First-principles data

[PBEsol ΔSCF on HSE06 geometries] amorphous SiO2 capped with amorphous Al2O3, O atom (bonded to 1 H at 0.97 Å and 2 Al at 1.86 Å; bonded to the added H; 3.1 Å into the amorphous Al2O3 from the interface) at interstitial H (charge +1; 4.0 Å into the amorphous Al2O3 from the interface) in a stack (remark: atoms' shifts narrowly missed their lab check; one small model of the interface): ΔBE(O 1s) vs. the interior mean of defect-free amorphous Al2O3 = 2.79 eV, O 1s ΔBE (initial-state part, ref. mean BE inside a-Al2O3 without the defect) = 2.37 eV, ΔBE(O 1s), final-state component, w.r.t. avg. BE inside defect-free a-Al2O3 = 0.42 eV
[PBEsol on r2SCAN+rVV10 geometries] a free-standing (111) film of 2 cation layers cut from cubic P-43m ZrO2, bare (remark: not checked against measurements; the film left that phase as it relaxed, and what it became depends on the search): surface excess energy per unit area relative to the parent crystal, averaged over both sides = 1.084 J m-2, relative energy ΔE referenced to monoclinic P21/c bulk = 863.4 meV per cation, vacuum-level difference ΔE_vac between the two sides (absolute value) = 0.00 eV